Computed values

| Compound | Symmetry | Case | Method | Remark | Result |
|---|---|---|---|---|---|
| intermediate of the gas-phase silylation Rh(hfac)(CO)2 + SiH2Cl2 → Rh(SiHCl2)(CO)2 + Hhfac | - | singlet, whose only reacting bonds are the old Rh-O and the new Rh-Si; Hhfac: hexafluoroacetylacetone (enol), hfac: hexafluoroacetylacetonate | ωB97X-D3(BJ) | - | r_H–O (bond formed during the reaction) 2.56 Å; Mayer bond order of the H–O bond formed in the reaction 0.00 |
| Al(N(CH3)2)2(EtCp) adsorbed on Al/Ru-terminated RuAl(110) | - | - | detailed balance with unit sticking on r2SCAN+rVV10//rev-vdW-DF2 | the same calculation in rev-vdW-DF2 missed its lab check on binding energies; an adsorbate's ring lies on the surface, and has nearly left its metal; the slab's lower magnetic state isn't used | log10 of the rate constant for desorption in s⁻¹ at 200 °C -25.8; log10 of the rate constant for desorption in s⁻¹ at 300 °C -17.3; log10 of the rate constant for desorption in s⁻¹ at 400 °C -11.4 |
| N2 adsorbed on bare TiN(111), ending in Ti | - | coverage 1.08 per nm², intact | r2SCAN+rVV10 | the slab's magnetism is unchecked; the slab's magnetism is probably much exaggerated | closest bonding distance of adsorbate N to surface Ti 2.00 Å; largest change in nitrogen-nitrogen bond length on adsorption 0.260 Å |
| siloxane-bridged α-quartz SiO2(0001) with 7.0 HBr/nm² adsorbed on the bare surface | - | removal of one surface atom as H2O(g), lateral cell area of 1.44 nm² | RPBE//r2SCAN+rVV10 | not checked against measurements; a rebuilt layer, which a real surface needn't reach; an upper bound | ΔE_removal at the most favorable site found, with any ligands drawn from the surface 0.29 eV |
| wurtzite GaN | P63mc | Mo on Ga's site, charge +1, spin 1, about C3v symmetry, nucleus: Ga with 4 N at 1.94 to 1.98 Å, 3.27 Å from the atom with the most spin, mean of 3 alike | hybrid DFT (HSE06) | - | ⁶⁹Ga quadrupolar coupling constant C_Q 10.6 MHz; EFG asymmetry parameter η 0.04; spin-up minus spin-down electron count in the atom's Voronoi cell 0.011 electrons; l = 0 projected spin population in the atom's PAW sphere 0.003 electrons; atomic p spin population ρ_p (PAW sphere) 0.006 electrons; d-projected spin magnetization within the atom's PAW sphere 0.002 electrons |
| bilayer of a-SiO2 on top of a-InGaZnO4 | - | In atom (bonded to 5 O at 2.04 to 2.37 Å; 2.9 Å from the defect's centre; 2.2 Å into the amorphous InGaZnO4 from the interface) at a Ga vacancy with added H (charge 0; 2.8 Å into the amorphous InGaZnO4 from the interface) in a stack | HSE06 ΔSCF | atoms' shifts narrowly missed their lab check; one small model of the interface; includes a wider rearrangement of the stack | In 3d core-level shift relative to the same atom in the defect-free structure 0.77 eV |
| amorphous Ga-Zn-O with Ga:Zn = 2:1 | - | O atom (bonded to 3 Ga at 1.89 to 1.97 Å), defect-free, melt-quenched sample 5 | HSE06 on r2SCAN geometries | such values missed their lab check; a learned potential made the glass | ¹⁷O quadrupole coupling constant (C_Q) 6.20 MHz |
| Mo(s) formation from MoF6(g) and 2 Al(CH3)3(g) with 2 AlF3(g) and 3 C2H6(g) as by-products | - | - | ωB97M-V with measured sublimation enthalpies | this method missed its lab check | enthalpy change of the reaction at 298 K -9.57 eV |
| initially bare β-Si3N4(10-10), after replacing 0.8 N per nm² by 3 Br each | - | reaction N(surface) + 3 HBr(g) → 3 Br(surface) + NH3(g), 1.32 nm² cell | rev-vdW-DF2//r2SCAN+rVV10 | not checked against measurements; a rebuilt layer, which a real surface needn't reach | mean ΔE_rxn from zero up to this coverage -7.05 eV |
| monoclinic HfO2 | P2_1/c, #14 | vacancy-Ti pair (V(O)–Ti(Hf)), lowest-energy configuration for each charge state | DD-r2SCAN | not checked against measurements | donor level (+/0) above E_v 4.58 eV; pressure coefficient of ε(+1/0) − E_V 2 meV/GPa; pressure coefficient of the energy separation from the (+1/0) level up to the CBM 6 meV/GPa |
| aqueous scission of the hafnium–oxygen bond in HfF3-OHf(OH)3 (a molecular model for HfO2) by HF in the presence of H3O⁺ | - | 3 extra explicit H2O, [etchant] = 1 M (pre-associated), not the lowest path found, metal first coordinates the incoming group | LC-ωPBE-D3(BJ)/SMD//B3LYP-D4 | this method missed its lab check; a structure keeps a stray imaginary mode; the metal has fewer neighbors than in many solids, so may react far more easily than its film; the metal may hold too few waters; ωB97M-V's barriers on metals are below measured ones; forms with a further bridge, which can be much lower, were left out | maximum Gibbs energy rise from the reactants or any minimum to a later transition state at 25 °C 54.0 kJ/mol |
| reaction (EtCp)* → cyclo[C(CHCH3)CHCHCHCH]* + H* on Al-terminated Ni2Al3(10-11) | - | - | harmonic transition-state theory on RPBE//rev-vdW-DF2 | - | 200 °C forward rate constant, log10(k/s⁻¹) 2.6; 300 °C forward rate constant, log10(k/s⁻¹) 4.4; 400 °C forward rate constant, log10(k/s⁻¹) 5.7; log10 of the reverse rate coefficient in s⁻¹ per surface site at 300 °C, for unit coverages of the reacting species 1.3 |